Simulation summary

Compound & Symmetry & Theory & Result \\
\hline
Y$_{6}$P$_{5}$F & C2/m & r2SCAN & interband imaginary permittivity ε″ at 3 eV 7.3; interband imaginary permittivity ε″ at 5 eV 7.6 \\
Ba$_{2}$Cu$_{2}$VF$_{12}$ & P$\bar{1}$ & HSE06 & calculated direct gap E$_{g}$^dir 3.24 eV \\